Compound & Symmetry & System & Theory & Result \\
\hline
Zr$_{2}$CN & Pmmn & - & PET-OMat-S (machine-learned potential) & energy relative to the Fmmm structure 0.460 meV/atom \\
WMoS$_{2}$Se$_{2}$ & P$\bar{6}$m2 & +3.6% biaxial strain in the (0001) plane & rev-vdW-DF2 & volume 20.4 Å³ per atom \\